DFT results

r2SCAN+rVV10 gives a single Zr adatom on Mo(110) a distance to the nearest Mo atom (at its lowest site) of 2.63 Å, a height above the clean surface's outermost atom (at its lowest site) of 2.08 Å, a Bader charge (at its lowest site) of 0.80 e and a magnitude of its Hirshfeld spin moment (at its lowest site) of 0.64 μB.